{"formula": "AuCs3Se2", "sg": "R-3c, #167", "xc": "r²SCAN + SOC", "SOC-induced valence-band spin splitting [meV]": 0.00, "VB spin-splitting coefficient α [eV Å]": 0.00, "spin-splitting energy ΔE (CB) [meV]": 0.00, "conduction-band spin-splitting coefficient α [eV Å]": 0.00}